* scandium hafnium germanide (ScHfGe4) (Amm2, No. 38): Ziman's formula (on r2SCAN's electron-phonon coupling, with PBEsol's spin-orbit correction) phonon-limited TCR at 300 K 0.367 % per K
* hafnium palladium silicide (Hf3Pd4Si4) (Immm, No. 71): Ziman's formula (on r2SCAN's electron-phonon coupling, with PBEsol's spin-orbit correction) phonon-limited TCR at 300 K 0.369 % per K
* hafnium zirconium nitride (HfZr4N5) (I4/m, No. 87): Ziman's formula (on r2SCAN's electron-phonon coupling, with PBEsol's spin-orbit correction) phonon-limited TCR at 300 K 0.419 % per K
* calcium rhodium platinum phosphide (Ca2RhPtP2) (Pmc2_1, No. 26): Ziman's formula (on r2SCAN's electron-phonon coupling, with PBEsol's spin-orbit correction) phonon-limited TCR at 300 K 0.369 % per K